Computed values

At the HSE06 level, substitutional silicon on the phosphorus site (next to 4 Ga) in Ga4Al2N3P3 (P2, monoclinic) (1 of 6 replaced) shows a computed gap between filled and empty levels of 0.000 eV.
According to r2SCAN, neutral gallium on the copper site in PdCuGaO4 (Imma, orthorhombic) (28 atoms/cell) (remark: doubtful: the moment doesn't fit the electron count, so bands are partly filled on this k-mesh) has a computed gap between filled and empty levels of 0.000 eV.
At the SCAN+rVV10 level, a neutral vacancy on the phosphorus sublattice in KPO2F2 (Pnma, orthorhombic) (24 atoms/cell) shows a computed gap between filled and empty levels of 2.163 eV.
At the PBEsol level, InGa3As2Sb2 (Cmm2, orthorhombic) shows a computed gap between filled and empty levels of 0.000 eV.
At the RS-DDH level, a neutral vacancy on the gallium sublattice in Ga2TaSbO8 (Cmmm, orthorhombic) (24 atoms/cell) shows a computed gap between filled and empty levels of 2.416 eV, a net spin moment of the cell of 3 μB and a largest spin moment on one atom of 0.739 μB.
At the PBEsol level, substitutional arsenic on the sulfur site in HfS2 (I4_1/amd, tetragonal) (1 of 16 replaced) shows a computed gap between filled and empty levels of 0.000 eV.
At the r2SCAN+D4 level, a neutral vacancy on the arsenic sublattice (next to 3 Al and 1 Ga) in GaAl3As3Sb (P3m1, trigonal) (32 atoms/cell) (remark: doubtful: the moment doesn't fit the electron count, so bands are partly filled on this k-mesh) shows a computed gap between filled and empty levels of 0.000 eV.
According to HSE06, substitutional silicon on the carbon site in MnHgC4N4Se4 (I-4, tetragonal) (1 of 8 replaced) has a computed gap between filled and empty levels of 1.782 eV, a net spin moment of the cell of 10 μB and a largest spin moment on one atom of 4.449 μB.
According to LDA, substitutional indium on the tin site in ZrSnS3Se (Pmn2_1, orthorhombic) (1 of 4 replaced) has a computed gap between filled and empty levels of 0.000 eV.
At the HSE06 level, stannite-type Cu2CdSnTe4 shows a computed gap between filled and empty levels of 0.684 eV.
According to CAM-B3LYP, a neutral vacancy on the fluorine sublattice (site 1 of 3) in Mn3ZnF8 (C222, orthorhombic) (36 atoms/cell) (remark: not the ground state) has a computed gap between filled and empty levels of 4.414 eV, a net spin moment of the cell of 44 μB and a largest spin moment on one atom of 4.485 μB.
At the r2SCAN+rVV10 level, substitutional silicon on the tin site in Ag2HgSnS2Se2 (Fmm2, orthorhombic) (1 of 4 replaced) shows a computed gap between filled and empty levels of 0.159 eV.
At the r2SCAN+rVV10 level, substitutional hydrogen on the oxygen site (site 3 of 4) in Pb2MoO5 (C2/m, monoclinic) (1 of 20 replaced) shows a computed gap between filled and empty levels of 1.197 eV.
At the r2SCAN level, substitutional gallium on the tin site (next to 1 Si and 3 Sn) in Si7Ge3Sn4 (P1, triclinic) (1 of 8 replaced) shows a computed gap between filled and empty levels of 0.000 eV.
According to HSEsol, substitutional tellurium on the gallium site in wurtzite GaAs (1 of 18 replaced) has a computed gap between filled and empty levels of 0.385 eV, a net spin moment of the cell of 1 μB and a largest spin moment on one atom of 0.217 μB.
According to MVS, substitutional iridium on the magnesium site in wolframite-type MgMoO4 (1 of 4 replaced) has a computed gap between filled and empty levels of 0.000 eV.
At the TASK level, a neutral vacancy on the antimony sublattice (site 2 of 3) in ordered AlAs0.25Sb0.75 (P3m1, trigonal) (72 atoms/cell) shows a computed gap between filled and empty levels of 0.000 eV.
According to GFN1-xTB (tight binding), substitutional aluminum on the germanium site (site 1 of 2) in ordered Ge0.375Si0.625 (I-42m, tetragonal) (1 of 24 replaced) has a computed gap between filled and empty levels of 0.000 eV.
According to PBEsol, ordered Sn0.1875Si0.3125Ge0.5 (P3m1, trigonal) has a computed gap between filled and empty levels of 0.000 eV.
According to LDA, Ga7P4As2Sb (Cm) has a computed gap between filled and empty levels of 0.000 eV.
According to PBEsol, CdHg2S3 (Cc) has a computed gap between filled and empty levels of 0.000 eV.
According to GW (G0W0 from r2SCAN), substitutional tellurium on the chlorine site (site 1 of 2) in KNa2YCl6 (R3, rhombohedral) (1 of 18 replaced) has a computed gap between filled and empty levels of 3.062 eV.
According to HSE06, In8P2SnAs5 (P2) (close pair) has a computed gap between filled and empty levels of 0.000 eV.
According to r2SCAN+rVV10, substitutional bismuth on the cadmium site in stannite-type Cu2CdSiTe4 (1 of 4 replaced) has a computed gap between filled and empty levels of 0.000 eV.
According to HSE06, a neutral vacancy on the silicon sublattice in Ba3SiCl2 (Immm, orthorhombic) (30 atoms/cell) has a computed gap between filled and empty levels of 0.000 eV.
According to PBEsol, substitutional oxygen on the fluorine site (10-fold site) in beta1-K2ThF6 (5.56% O-doped) has a computed gap between filled and empty levels of 0.934 eV.
At the r2SCAN level, substitutional chlorine on the sulfur site in Hg3SSeTe (Imm2, orthorhombic) (1 of 5 replaced) shows a computed gap between filled and empty levels of 0.000 eV.
At the r2SCAN level, a neutral vacancy on the phosphorus sublattice (3-fold site) in CaAsP2 (P-1, triclinic) (32 atoms/cell) shows a computed gap between filled and empty levels of 0.000 eV.
At the HSE06 level, a neutral vacancy on the selenium sublattice in a sheet of Ta2Te2Se (30 atoms/cell) shows a computed gap between filled and empty levels of 0.000 eV.
At the vdW-DF-cx level, neutral arsenic on the aluminum site (site 1 of 2) in Ga2Al2As3Sb (P3m1, trigonal) (32 atoms/cell) shows a computed gap between filled and empty levels of 0.000 eV.
According to r2SCAN, a neutral vacancy on the arsenic sublattice in ordered AlP0.75As0.25 (Amm2, orthorhombic) (32 atoms/cell) (remark: doubtful) has a computed gap between filled and empty levels of 0.117 eV.
According to HSE06+D3(BJ), substitutional germanium on the phosphorus site (site 2 of 5) in SbP5 (Cm, monoclinic) (1 of 30 replaced) has a computed gap between filled and empty levels of 0.000 eV.